Computed values

1. LaLuRh6B4 (space group #191), point defect Lu_Rh (q = 0), supercell size: 36 atoms: r²SCAN electronic DOS in a window of about ±0.4 eV centered on the Fermi energy 0.349 states/eV per atom
2. ReSTe (space group I-4m2), neutral Te vacancy, 24 atoms/cell: PBE (remark: doubtful) net μ<sub>spin</sub> per cell 0.112 Bohr magnetons, largest local magnetic moment (spin contribution) 0.064 Bohr magnetons
3. Al5InAs6 (space group Cm): PBEsol calculated band gap E<sub>g</sub> 1.33 eV
4. Fe<sub>2</sub>Co<sub>2</sub>PtNi<sub>7</sub> (space group Pmm2), Cu replacing Ni (site 4 of 7), 14.3% Cu-doped: r²SCAN electronic DOS in a window of about ±0.4 eV centered on the Fermi energy 0.717 states/eV per atom, DOS spin polarization near E<sub>F</sub> -58.27 %, net μ<sub>spin</sub> per cell 14.55 Bohr magnetons, largest local magnetic moment (spin contribution) 3.114 Bohr magnetons
5. InAl<sub>3</sub>C<sub>3</sub> (space group P-6m2), N replacing C (4-fold site), 1/12 substitution: SCAN electronic DOS in a window of about ±0.4 eV centered on the Fermi energy 0.183 states/eV per atom
6. YScTa<sub>2</sub>O<sub>8</sub> (space group P1): PBEsol bulk modulus B<sub>0</sub> 129 GPa
7. GeSi<sub>5</sub> (space group Cmc2<sub>1</sub>), neutral Si vacancy (site 5 of 5), supercell of 36 atoms, under germanium-rich conditions: LDA (remark: doubtful: it includes the strain energy of another functional's geometry) formation energy E<sub>f</sub> 3.60 eV
8. WGeSi (space group I4mm): PET-OMat-S (machine-learned potential) bulk modulus B<sub>0</sub> 188 GPa